{"compound": "Ca₂MgS₃", "space_group": "No. 164", "method": "DFT (LDA)", "volume [Å³/atom]": 19.9}